First-principles data

Re3Co, (10-10) slab, about 9 Å thick, with Mo for the outermost Re | WC | DOS within ~0.2 eV of E_F: 1.162 states/eV per atom
PtCuAl4 (space group P4/mmm, No. 123) | DFT (LDA) | DOS within ~0.2 eV of E_F: 0.343 states/eV per atom
NbSSe (space group P-3m1, No. 164), 2D form, 2 layers | DFT (LDA) | DOS within ~0.2 eV of E_F: 0.874 states/eV per atom
Si5C, (11-20) slab, about 7 Å thick ({110} on the underlying cubic axes) | PBE+D3 | DOS within ~0.2 eV of E_F: 0.194 states/eV per atom
Ti2GaAl (space group Pmmm, No. 47), (110) surface, 11.6 Å film | RPBE | DOS within ~0.2 eV of E_F: 1.098 states/eV per atom
CoNiSi2As2 (space group R3m, No. 160) | DFT (LDA) | DOS within ~0.2 eV of E_F: 0.449 states/eV per atom
Sc (space group Fm-3m, No. 225), (111) surface, 5.4 Å film | DFT-r2SCAN | DOS within ~0.2 eV of E_F: 2.644 states/eV per atom
D019 YAl3 | DFT-PBE | DOS within ~0.2 eV of E_F: 0.340 states/eV per atom
Ga (space group Cmce, No. 64), (010) surface, 3.9 Å film | MS2 (remark: doubtful) | DOS within ~0.2 eV of E_F: 0.367 states/eV per atom
BaCu2As2 (space group I4/mmm, No. 139), (100) surface, 10.5 Å film | r2SCAN+D3(BJ) | DOS within ~0.2 eV of E_F: 0.523 states/eV per atom
FePtPd2Ni2 (space group C2, No. 5) | DFT-r2SCAN | DOS within ~0.2 eV of E_F: 0.756 states/eV per atom | spin polarization near E_F: -63.14 % | max. atomic spin moment m_s: 3.337 μB
HfZrN2 (space group R-3m, No. 166), (10-10) surface, 3.7 Å film | DFT-PBE | DOS within ~0.2 eV of E_F: 0.435 states/eV per atom